First-principles data

compound & case & method & remark & average phonon-defect relaxation rate 1/τ at 2 THz, force-constant change only [ns⁻¹] & average phonon-defect relaxation rate 1/τ at 3 THz, force-constant change only [ns⁻¹] & average phonon-defect relaxation rate 1/τ at 4 THz, force-constant change only [ns⁻¹] & average phonon-defect relaxation rate 1/τ at 6 THz, force-constant change only [ns⁻¹] & average phonon-defect relaxation rate 1/τ at 8 THz, force-constant change only [ns⁻¹] & average phonon-defect relaxation rate 1/τ at 12 THz, force-constant change only [ns⁻¹] \\
\hline
3C-SiC & substitutional Bi impurity at the Si site, q = +1, defect density 1×10²⁰ cm⁻³, without phonon-carrier scattering & PBEsol (partly with r²SCAN force constants) + T-matrix and Boltzmann transport & the same calculation in r2SCAN missed its lab check on dopants that give free carriers; the defect's scattering is probably a little low; from a small supercell, whose images affect the defect strongly & 0.037 & 0.27 & 1.3 & 18 & 83 & 20 \\